intermetallic SrPtGa [P-6m2, no. 187] / r2SCAN meta-GGA / unit-cell edge length a: 4.311 Å / unit cell dimension c: 4.535 Å
PdTe5 (palladium telluride) [P2/m, no. 10] / r2SCAN meta-GGA / unit-cell edge length a: 5.199 Å / unit cell dimension b: 4.159 Å / unit cell dimension c: 8.208 Å / volumetric mass density: 6.964 g/cm3 / mean nearest-neighbour (NN) spacing: 2.787 Å / lattice angle β of the conventional cell: 90.01 deg
intermetallic Cu3Sn [P6_3/mmc, no. 194], substitutional lead on the copper site (Pb(Cu)), 1 in every 18 substituted / r2SCAN meta-GGA / unit-cell edge length a: 5.705 Å / unit cell dimension c: 4.271 Å / doped-site bond distance d_avg, averaged over the 12 nearest neighbours: 2.926 Å / change in cell volume per atom: 6.804 %
Ca2MgAg3Al4 [C222], Pb substituting for Al (site 1 of 3), 1 in 12 / DFT (PBEsol) / unit-cell edge length a: 5.931 Å / unit cell dimension b: 5.922 Å / unit cell dimension c: 12.03 Å / doped-site bond distance d_avg, averaged over the 8 nearest neighbours: 2.912 Å / change in cell volume per atom: 2.097 %